DFT results

With DD-PBE0, we obtain for H interstitial defect in a-In-Ga-Sn-Zn-O (In:Ga:Sn:Zn = 2:1:1:2 at.) (remark: a learned potential made the glass; leaves out levels buried in the valence band) a scatter (standard deviation) over sites of the occupied Kohn-Sham level of H, q = -1 of 0.19 eV.